According to transition-state theory on rev-vdW-DF2//r2SCAN+rVV10, the reaction Ge2H6(g) → GeH3* + GeH3* (dissociative adsorption) at the two atoms of one dimer (bare Si and bare Si) on Si0.5Ge0.5(001)-(2×1):H, with the reaction site excluded from the H coverage (2.46 nm² supercell) (remark: r2SCAN+rVV10 missed its lab check on barriers; a lower path may exist; one random arrangement of the alloy) has a log₁₀ of the rate of crossing the barrier from the gas, per free site, in s⁻¹, at p = 1 Torr and T = 400 °C of 0.0, a log₁₀ of the rate of crossing the barrier from the gas, per free site, in s⁻¹, at p = 1 Torr and T = 600 °C of 0.4, a log₁₀ of the rate of crossing the barrier from the gas, per free site, in s⁻¹, at p = 1 Torr and T = 800 °C of 0.7, a log₁₀ of the rate of crossing the barrier from the gas, per free site, in s⁻¹, at p = 1 Torr and T = 1000 °C of 0.9, a log k (base 10, s⁻¹) referenced to the adsorbed state, T = 400 °C of 7.7 and a log k (base 10, s⁻¹) referenced to the adsorbed state, T = 600 °C of 8.7.

According to transition-state theory on HSE06-D3(BJ)//r2SCAN+rVV10, the etch step (*Si)2SiF2 + H2O(g) → (*Si)SiF2(OH) + *SiH (H2O breaking the Si-Si back bond; once the site has reacted with 1 HF) on H-terminated Si(111) with one H per top-layer Si atom (1.15 nm² supercell) (remark: r2SCAN+rVV10 missed its lab check on barriers) has a log10 of the rate per vacant site in s⁻¹ for barrier crossing from the gas phase, 1 Torr and 25 °C of -14.7, a log10 of the rate per vacant site in s⁻¹ for barrier crossing from the gas phase, 1 Torr and 250 °C of -7.4, a log10 of the rate per vacant site in s⁻¹ for barrier crossing from the gas phase, 1 Torr and 600 °C of -3.4, a common logarithm of the elementary-step rate constant in s⁻¹ at 25 °C, referenced to the adsorbed state of -8.2 and a common logarithm of the elementary-step rate constant in s⁻¹ at 250 °C, referenced to the adsorbed state of -0.1.

According to transition-state theory on ωB97M-V//r2SCAN+rVV10, the reaction O-Co(C5H5)* + H2O → O-Co(OH)* + CpH (co-reactant's ligand exchange; following O-H* + CoCp2 → O-Co(C5H5)* + CpH; the grafted Co is bonded to one O and one OH of the surface) on hydroxylated α-cristobalite SiO2(101) with 4.9 single silanols per nm² (1.63 nm² supercell) (remark: r2SCAN+rVV10 missed its lab check on barriers; a spin crossing wasn't calculated; the products lie above the transition state; the reference surface isn't in its lowest form; the reference surface relaxed to a lower form) has a log₁₀ of the rate of crossing the barrier from the gas, per free site, in s⁻¹, at p = 1 Torr and T = 100 °C of -4.8, a log₁₀ of the rate of crossing the barrier from the gas, per free site, in s⁻¹, at p = 1 Torr and T = 200 °C of -3.5, a log₁₀ of the rate of crossing the barrier from the gas, per free site, in s⁻¹, at p = 1 Torr and T = 300 °C of -2.5 and a log₁₀ of the rate of crossing the barrier from the gas, per free site, in s⁻¹, at p = 1 Torr and T = 400 °C of -1.9.

According to transition-state theory on r2SCAN+rVV10, the reaction SiH4(g) + Cl* → H* + SiH3Cl(g) (exchange with a surface group; the two bonds swap partners) at a surface Ge atom on Ge(111)-Cl surface (1.25 nm² supercell) (remark: not checked against measurements) has a log₁₀ of the rate of crossing the barrier from the gas, per free site, in s⁻¹, at p = 1 Torr and T = 300 °C of -11.7, a log₁₀ of the rate of crossing the barrier from the gas, per free site, in s⁻¹, at p = 1 Torr and T = 400 °C of -9.5 and a log₁₀ of the rate of crossing the barrier from the gas, per free site, in s⁻¹, at p = 1 Torr and T = 500 °C of -7.9.